First-principles data

Tl2YbCl4 (thallium ytterbium chloride) in #139, in the Cs2YbCl4 lattice; PBEsol; lowest optical phonon at the zone centre (negative if imaginary): -43.98 cm⁻¹
Zn2SnGeO6 in #146; HSE06; lowest optical phonon at the zone centre (negative if imaginary): 115.5 cm⁻¹
tetrataenite (NiFe), uniaxially strained by +3% along [100], zero transverse strain; PBEsol; lowest optical phonon at the zone centre (negative if imaginary): 204.9 cm⁻¹
CdHgZn2Se4 in P-42m; PET-OMat-S+D3(BJ) (machine-learned potential); lowest optical phonon at the zone centre (negative if imaginary): 25.83 cm⁻¹; mean lattice thermal conductivity at 300 K: 2.171 W/(m K); lattice thermal conductivity across the c axis at 300 K: 2.317 W/(m K); lattice thermal conductivity along the c axis at 300 K: 1.879 W/(m K); mean lattice thermal conductivity at 300 K with a single isotope of each element: 2.195 W/(m K)
CN2OS2 in #19, external pressure of 1 GPa; HSE06+D3(BJ); lowest optical phonon at the zone centre (negative if imaginary): 50.81 cm⁻¹
YbNi4Cd intermetallic in #216, (111) biaxial strain, ε = -1%; r2SCAN; lowest optical phonon at the zone centre (negative if imaginary): 126.3 cm⁻¹
VRh3 intermetallic in #221, +1.2% uniaxial strain parallel to [001]; HSE06; lowest optical phonon at the zone centre (negative if imaginary): 107.1 cm⁻¹
Sc2RuPt in P4/mmm, +1% biaxial strain in the (100) plane; r2SCAN; lowest optical phonon at the zone centre (negative if imaginary): 122.7 cm⁻¹